Simulation summary

amorphous oxide with a metal composition of In:Ga:Zn = 3:2:1, O atom (bonded to 2 In and 1 Ga at 1.80 to 2.09 Å), quenched, defect-free, sample ID 8 by r²SCAN (remark: such values missed their lab check; a learned potential made the glass) => NQCC C_Q for ¹⁷O 4.17 MHz, asymmetry parameter η of the electric field gradient tensor 0.18
non-crystalline In-Zn oxide of metal composition In:Zn = 2:1, O atom (bonded to 2 In and 2 Zn at 1.96 to 2.42 Å), quenched, defect-free, sample ID 7 by HSE06 on r2SCAN geometries (remark: such values missed their lab check; a learned potential made the glass) => NQCC C_Q for ¹⁷O -1.77 MHz
non-crystalline Ga-Zn oxide of metal composition Ga:Zn = 1:2, O atom (bonded to 1 Ga and 3 Zn; 3.54 Å from the defect) at interstitial H (charge +1; as a hydroxyl; nearest metals Zn at 2.3 Å, Zn at 2.4 Å, Ga at 2.5 Å, Zn at 2.8 Å and Zn at 3.0 Å) by HSE06 on r2SCAN geometries (remark: such values missed their lab check; a learned potential made the glass; the sign means little, as η is near 1) => NQCC C_Q for ¹⁷O 2.23 MHz
amorphous oxide with a metal composition of In:Ga:Zn = 1:2:1, O atom (bonded to 2 Ga and 1 Zn; 3.93 Å from the defect) at interstitial H (charge -1; as a hydroxyl; nearest metals Zn at 2.5 Å, Zn at 2.5 Å, Ga at 2.6 Å, Ga at 2.6 Å and Ga at 2.9 Å) by r²SCAN (remark: such values missed their lab check; a learned potential made the glass; metals trap two of the electrons, and in HSE06 such forms are almost never as stable as charge +1; includes a lasting rearrangement of the glass) => NQCC C_Q for ¹⁷O 5.72 MHz, asymmetry parameter η of the electric field gradient tensor 0.53